Within hybrid DFT (HSE06), Cd2SeTe (P-4m2) (-1.5% uniaxial strain along [001]) is found to have an average volume per atom of 32.0 Å3/atom.